According to DFT (r2SCAN), ordered Cu-for-Ti substitution (1 per 8 Ti sites) in titanium nitride (#225) (neutral Ti7CuN8 cell of symmetry R3m, in tension along [100], other stresses relaxed) (remark: the cell distorts with no load, and only one orientation of that was followed) has a volume strain ε_V in tension at ε = 1% of 0.4 %, a volume strain ε_V in tension at ε = 2.5% of 1.2 %, a volume strain ε_V in tension at ε = 5% of 2.6 %, a volume strain ε_V in tension at ε = 6.2% of 3.3 %, a volume strain ε_V in tension at ε = 7.5% of 4.1 % and a volume strain ε_V in tension at ε = 8.8% of 4.9 %.
At the DFT (r2SCAN) level, nickel monoaluminide (#221) (in shear on (112) along [11-1], other stresses relaxed) shows a ΔV/V_0 at shear strain γ = 1.4% of 0.0 %, a ΔV/V_0 at shear strain γ = 3.5% of 0.1 %, a ΔV/V_0 at shear strain γ = 7% of 0.2 % and a ΔV/V_0 at shear strain γ = 10.5% of 0.5 %.
At the DFT (r2SCAN) level, ordered Te-for-Ru substitution (1 per 16 Ru sites) in ruthenium (#194) (neutral Ru15Te cell of symmetry P-6m2, in tension along [0001], other stresses relaxed) (remark: run without spin, though a magnetic state lies lower at the highest stress) shows a volume strain ε_V in tension at ε = 11.2% of 6.8 %, a volume strain ε_V in tension at ε = 12.5% of 7.5 % and a volume strain ε_V in tension at ε = 15% of 8.9 %.
At the DFT (r2SCAN) level, tantalum trialuminide (#139) (D022 structure, under a constant hydrostatic pressure of 8 GPa, in tension along [100], other stresses relaxed, stress and strain counted from the hydrostatic state) (remark: past the first instability in r2SCAN) shows a volume strain ε_V in tension at ε = 13.8% of 7.0 %, a volume strain ε_V in tension at ε = 14.5% of 7.3 %, a volume strain ε_V in tension at ε = 15% of 7.3 %, a volume strain ε_V in tension at ε = 15.3% of 7.4 %, a volume strain ε_V in tension at ε = 15.6% of 7.3 % and a volume strain ε_V in tension at ε = 16.2% of 1.2 %.
According to DFT (r2SCAN), ordered B-for-In substitution (1 per 8 In sites) in indium phosphide (#216) (neutral In7BP8 cell of symmetry F-43m, in tension along [111], other stresses relaxed) has a volume strain ε_V in tension at ε = 1% of 0.6 %, a volume strain ε_V in tension at ε = 2.5% of 1.4 %, a volume strain ε_V in tension at ε = 3.8% of 2.1 %, a volume strain ε_V in tension at ε = 4.4% of 2.5 % and a volume strain ε_V in tension at ε = 5% of 2.9 %.
At the DFT (r2SCAN) level, Ni3Sn4 (#12) (Ni3Sn4-type structure, axes b < c < a, β = 105°, in tension along [001], other stresses relaxed) shows a volume strain ε_V in tension at ε = 11.2% of 3.8 % and a volume strain ε_V in tension at ε = 12.5% of 5.2 %.
According to DFT (r2SCAN), quicklime (#225) (in shear on (001) along [110], other stresses relaxed) has a ΔV/V_0 at shear strain γ = 1.4% of 0.0 %, a ΔV/V_0 at shear strain γ = 3.5% of 0.0 %, a ΔV/V_0 at shear strain γ = 7% of -0.1 %, a ΔV/V_0 at shear strain γ = 10.5% of -0.3 %, a ΔV/V_0 at shear strain γ = 14% of -0.5 % and a ΔV/V_0 at shear strain γ = 17.5% of -0.7 %.
At the DFT (r2SCAN) level, tantalum nitride (#189) (ε-phase structure, in shear on (11-20) along [0001], other stresses relaxed) shows a ΔV/V_0 at shear strain γ = 19.2% of 3.1 % and a ΔV/V_0 at shear strain γ = 21% of 3.8 %.
According to DFT (r2SCAN), aluminum nitride (#216) (in shear on (111) along [11-2], other stresses relaxed) has a ΔV/V_0 at shear strain γ = 42% of -8.1 %.
According to DFT (r2SCAN), ordered Y-for-Cu substitution (1 per 16 Cu sites) in copper (#225) (neutral Cu15Y cell of symmetry Im-3m, in tension along [110], other stresses relaxed) has a volume strain ε_V in tension at ε = 1% of 0.3 %, a volume strain ε_V in tension at ε = 2.5% of 0.6 %, a volume strain ε_V in tension at ε = 3.8% of 0.8 %, a volume strain ε_V in tension at ε = 4.4% of 0.9 %, a volume strain ε_V in tension at ε = 5% of 0.9 % and a volume strain ε_V in tension at ε = 5.8% of 1.0 %.
According to DFT (r2SCAN), indium nitride (#186) (wurtzite structure, in shear on (0001) along [2-1-10], other stresses relaxed) has a ΔV/V_0 at shear strain γ = 1.4% of 0.0 %, a ΔV/V_0 at shear strain γ = 3.5% of 0.0 %, a ΔV/V_0 at shear strain γ = 7% of -0.2 %, a ΔV/V_0 at shear strain γ = 10.5% of -0.4 %, a ΔV/V_0 at shear strain γ = 14% of -0.7 % and a ΔV/V_0 at shear strain γ = 17.5% of -1.1 %.
At the DFT (r2SCAN) level, boron arsenide (#216) (in compression along [110], other stresses relaxed) shows a relative volume change at 12% compressive strain of -9.5 %, a relative volume change at 14% compressive strain of -11.1 %, a relative volume change at 16% compressive strain of -12.4 %, a relative volume change at 18% compressive strain of -13.5 %, a relative volume change at 18.5% compressive strain of -13.6 % and a relative volume change at 20% compressive strain of -14.0 %.